DFT results

interstitial Ga near the interface of amorphous HfO2 on amorphous InGaZn4O7, 0.1 Å into the amorphous HfO2 from interface 2, bonded to 5 O at charge +3, bonded to 5 O at charge +1
functional: HSE
remark: one site in one model; shallow levels aren't counted
thermodynamically stable charge state for all Fermi levels in the gap of amorphous InGaZn₄O₇: 3 e